Compound	System	Functional	Remark	Result
amorphous SiO₂ bearing 1.4 free OH groups per nm²	ligand transfer O* + COF2 → O-COF* + F*, which hands F to a top Si atom (originally bonded to 4 O), lateral cell area of 1.45 nm²	ωB97M-V//r2SCAN+rVV10	not checked against measurements; one patch of a glass that a learned potential made; the site is in a strained three-membered ring; the surface is metastable, as it has a lower form	adsorption energy before reaction (negative if bound) -0.37 eV; reaction energy (from the separated reactants to the product) -2.22 eV
H-passivated Ge(001)-(2×1)	reaction GeH3(g) + H* → GeH4(g) (abstraction by a radical) at a surface Ge atom, 2.56 nm² slab cell	r2SCAN+rVV10	not checked against measurements	adsorption energy before reaction (negative if bound) -0.18 eV; reaction energy (from the separated reactants to the separated products) -0.58 eV; reaction energy (from the separated reactants to the adsorbed products, before desorption) -0.81 eV; desorption energy of the gaseous product 0.23 eV